DFT results

r2SCAN predicts that substitutional P on the Al site at the Σ7(321)[-111] symmetric tilt grain boundary in CsCl-type RuAl (solute concentration per unit boundary area: 1.0 nm⁻²) (remark: not checked against measurements) has a most-stable-site segregation energy, bulk RuAl same-site reference, negative when bound of -0.58 eV.